{"compound": "Bi₂ZnPdO₆", "space_group": "R3", "method": "r²SCAN", "second-order elastic constant C15 [GPa]": 7.8}